Computed values

According to PET-OMAD-S (machine-learned potential), monoclinic magnesium silver chloride (MgAgCl3) (space group P21/m) has a lowest optical phonon frequency at Γ (imaginary shown as negative) of 20.79 1/cm. According to vdW-DF-cx, PoSbBr (space group P3m1) has a lowest optical phonon frequency at Γ (imaginary shown as negative) of 78.74 1/cm. According to DFT-PBEsol, AlB2-type vanadium diboride (space group P6/mmm) (-2.4% biaxial strain parallel to (0001)) has a lowest optical phonon frequency at Γ (imaginary shown as negative) of 507.7 1/cm. According to PET-OMat-S (machine-learned potential), tetragonal hafnium zirconium nitride (HfZr4N4) (space group I4/m) has a lowest optical phonon frequency at Γ (imaginary shown as negative) of 129.9 1/cm. At the DFT-PBEsol level, orthorhombic tantalum platinum germanide (TaPtGe) (space group Pnma) shows a lowest optical phonon frequency at Γ (imaginary shown as negative) of 32.95 1/cm. According to r²SCAN+D3(BJ), C5H5NO3 (space group Pnma) (at 4 GPa) has a lowest optical phonon frequency at Γ (imaginary shown as negative) of -30.73 1/cm. According to PET-OMat-S (machine-learned potential), tetragonal lithium mercury indium selenide (Li3Hg2In3Se8) (space group P-4) has a lowest optical phonon frequency at Γ (imaginary shown as negative) of 22.72 1/cm. At the PET-OMAD-S (machine-learned potential) level, tetragonal Mg-Zn-In-Al compound MgZnInAl2 (space group I4mm) shows a lowest optical phonon frequency at Γ (imaginary shown as negative) of 75.50 1/cm. According to DFT-r2SCAN, hexagonal scandium iron boride (ScFe3B2) (space group P6/mmm) (remark: doubtful) has a lowest optical phonon frequency at Γ (imaginary shown as negative) of 206.7 1/cm. According to SevenNet-0 (machine-learned potential), monoclinic Pd-Au-In-Sn compound Pd3AuIn5Sn3 (space group Cm) has a lowest optical phonon frequency at Γ (imaginary shown as negative) of 47.60 1/cm. At the DFT-r2SCAN level, HfZr (space group P-6m2) (+3% biaxial strain in the (0001) plane) shows a lowest optical phonon frequency at Γ (imaginary shown as negative) of 98.82 1/cm. According to PET-MAD-S 1.6+D3(BJ) (machine-learned potential), C6H18Si2Po (space group C2/c) has a lowest optical phonon frequency at Γ (imaginary shown as negative) of 28.12 1/cm. According to SevenNet-l3i5 (machine-learned potential), rhombohedral KBa2O6I (space group R-3) has a lowest optical phonon frequency at Γ (imaginary shown as negative) of 49.89 1/cm. According to DFT-PBEsol, Lu9Al3SO2 (space group P-3m1) has a lowest optical phonon frequency at Γ (imaginary shown as negative) of 35.00 1/cm. According to rev-vdW-DF2, rhombohedral barium selenide (Ba4Se3) (space group R-3m) has a lowest optical phonon frequency at Γ (imaginary shown as negative) of 33.51 1/cm. According to SevenNet-l3i5+D3(BJ) (machine-learned potential), tetragonal Na2H4InO4Br (space group P4/nmm) has a lowest optical phonon frequency at Γ (imaginary shown as negative) of 65.90 1/cm. According to DFT-HSE06, monoclinic Ti-Rh-Al compound TiRh2Al5 (space group P2/m) has a lowest optical phonon frequency at Γ (imaginary shown as negative) of 54.73 1/cm. According to PET-OMat-S (machine-learned potential), monoclinic Ru3Ni3Ge2Si2 (space group Cm) has a lowest optical phonon frequency at Γ (imaginary shown as negative) of 72.17 1/cm. According to PET-MAD-S 1.6 (machine-learned potential), trigonal vanadium palladium mercury sulfide (V2PdHgS4) (space group P312) has a lowest optical phonon frequency at Γ (imaginary shown as negative) of -33.01 1/cm. According to DFT-PBEsol, orthorhombic NbW2Ge2Si4 (space group Fmm2) has a lowest optical phonon frequency at Γ (imaginary shown as negative) of 114.0 1/cm. According to DFT-PBEsol, monoclinic KO3Cl (remark: doubtful) has a lowest optical phonon frequency at Γ (imaginary shown as negative) of 53.28 1/cm. At the HSE06+D3(BJ) level, monoclinic AsSeF (space group P21) shows a lowest optical phonon frequency at Γ (imaginary shown as negative) of 64.82 1/cm. According to AM05, trigonal ordered Cd0.5Hg0.5S0.5Se0.5 (space group P3m1) (-2.4% biaxial strain parallel to (0001)) has a lowest optical phonon frequency at Γ (imaginary shown as negative) of 30.79 1/cm. At the PET-OMat-S (machine-learned potential) level, orthorhombic Cr-Ru-Zn-Hg compound CrRu2ZnHg (space group Pmmn) shows a lowest optical phonon frequency at Γ (imaginary shown as negative) of -44.94 1/cm. At the PET-OMat-S (machine-learned potential) level, orthorhombic yttrium platinum arsenide (Y3Pt4As4) (space group Immm) shows a lowest optical phonon frequency at Γ (imaginary shown as negative) of -63.82 1/cm. At the DFT-PBEsol level, Si3As4 (space group P-43m) (-3% uniaxial strain along [111]) shows a lowest optical phonon frequency at Γ (imaginary shown as negative) of 86.97 1/cm. At the SevenNet-0+D3(BJ) (machine-learned potential) level, C5H13Cl3N2Mn (space group P21) shows a lowest optical phonon frequency at Γ (imaginary shown as negative) of 27.45 1/cm. At the PET-OMat-S (machine-learned potential) level, orthorhombic Mg-Rh-Au compound Mg4RhAu (space group Cmmm) shows a lowest optical phonon frequency at Γ (imaginary shown as negative) of 64.43 1/cm. According to EAM (force field), orthorhombic Ag-Al compound Ag7Al (space group Fmmm) has a lowest optical phonon frequency at Γ (imaginary shown as negative) of 67.90 1/cm. At the DFT-PBEsol level, orthorhombic Ta-Ir-Zn compound Ta4IrZn3 (space group Pmmm) shows a lowest optical phonon frequency at Γ (imaginary shown as negative) of 92.22 1/cm. According to DFT-HSE06, Ir2PtPd (space group P4/mmm) has a lowest optical phonon frequency at Γ (imaginary shown as negative) of 96.44 1/cm. According to MACE-MPA-0 (machine-learned potential), Fe4Co3Pd (space group I4/mmm) (remark: doubtful: it relaxed to a cell whose proportions differ from the given one's by over 8%) has a lowest optical phonon frequency at Γ (imaginary shown as negative) of 142.7 1/cm.